Simulation summary

r2SCAN predicts that Y2Mn3Ni (space group R-3m) has a magnetic moment of 0.00 μB per atom.
r2SCAN gives monoclinic K3CuSb2 (space group P21, monoclinic) a formation energy of -0.41 eV per atom.
r2SCAN+U gives orthorhombic CuMnTeO6 (space group Pna21, orthorhombic) a volume of 10.4 Å³ per atom.
r2SCAN+rVV10 predicts that monoclinic MgSb2S4 (space group C2/m, monoclinic) has a density of 3.64 g/cm³, an energy above competing phases of 9 meV/atom and a cohesive energy of 3.52 eV/atom.